Simulation summary

When AuRhIn2 in No. 123 is calculated with DFT-PBEsol, the ρλ figure of merit for basal-plane transport is 9.375 10⁻¹⁶ Ω m² and the out-of-plane (c-axis) ρλ product is 11.47 10⁻¹⁶ Ω m². When MnFe2Co3 in No. 123 ((110)-plane biaxial strain: +2.4%, cell clamped out of plane) is calculated with MACE-MPA-0 (machine-learned potential) (remark: without LO-TO splitting), the highest phonon wavenumber at q = 0 (without LO–TO splitting) is 244 cm-1. We ran MS-PBEl on TaRe3 in No. 10 and found that its density of electronic states g(E) within roughly 0.2 eV on either side of the Fermi level is 0.860 states/eV per atom and its mean carrier speed at the Fermi energy is 5.271 10⁵ m/s. When In3GaAl2N6 in No. 156 is calculated with DFT-HSE06, the lowest zone-center optical phonon frequency (negative if imaginary) is 57.24 cm-1. We ran r²SCAN+SOC on VCu in No. 65 (in the VIr lattice) and found that its density of electronic states g(E) within roughly 0.2 eV on either side of the Fermi level is 1.284 states/eV per atom and its mean carrier speed at the Fermi energy is 1.892 10⁵ m/s. When Ca2InNi2 in Immm is calculated with BEEF-vdW, the formation energy is -0.28 eV/atom. We ran DFT (LDA) on MnCu4In in F-43m and found that its magnetization M is 0.66 μB per atom. We ran DFT-HSE06 on α′-Ag3In in Pm-3m (+5.4% shear strain between [110] and [001]) and found that its calculated Eg is 0.00 eV. We ran r²SCAN+D3(BJ)-ATM on ordered BaAl1.5In0.5Se2Te2 in No. 6 and found that its hole conductivity effective mass (directional harmonic mean) is 0.691 mₑ and its BaAl2Se2Te2–BaIn2Se2Te2 mixing energy (Cccm endmembers as reference) is 6.054 meV/atom. When SrLaAg2P2 in P-3m1 is calculated with DFT (LDA), the density of electronic states g(E) within roughly 0.2 eV on either side of the Fermi level is 0.378 states/eV per atom. We ran optPBE-vdW on H2AlCoO4 in No. 8 (remark: doubtful) and found that its electron effective mass m* is 0.74 mₑ. We ran DFT-HSE06 on HfRh2Co in No. 123 and found that its bulk modulus B0 is 201 GPa.